Al on InAlP2(001) / r2SCAN with HSE06 band edges (remark: this method failed a lab check: a barrier's change between two contacts on one III–V crystal; this method failed a lab check: a barrier's change between two nitrides or other such compounds on Si or Ge) / electron Schottky barrier 1.09 eV / hole Schottky barrier 1.14 eV
interface between Ag(001) and Ga₂O₃(100) (β-gallia structure) / r2SCAN+rVV10 with HSE06 band edges / electron Schottky barrier 0.52 eV
Pm-3m RuAl(100) on P63/mmc BaNiO3(11-20) / r2SCAN+rVV10 with HSE06 band edges (remark: this method failed a lab check: a barrier's change between two metals on one substrate) / electron Schottky barrier 0.38 eV / hole Schottky barrier 2.82 eV
interface between CuTe and 6H-SiC(0001) / r2SCAN with HSE06 band edges (remark: this method failed its lab check) / electron Schottky barrier 0.71 eV / hole Schottky barrier 2.20 eV